{"formula": "amorphous InGaZnO4", "case": "O atom (of a hydroxyl; neighbours Zn at 2.02 Å (which has 5 O), Zn at 2.08 Å (4 O), In at 2.39 Å (6 O); H at 0.979 Å; 0.98 Å from the defect) at interstitial H (charge +1; as a hydroxyl; nearest metals Zn at 2.4 Å, Zn at 2.5 Å, Zn at 2.5 Å, In at 2.7 Å and Ga at 2.9 Å)", "xc": "r2SCAN with half a core hole", "remark": "such values missed their lab check; a learned potential made the glass", "defect-induced shift of the same atom's O K-edge onset [eV]": 2.18, "defect-induced shift of the same atom's O K-edge absorption centroid [eV]": 1.35}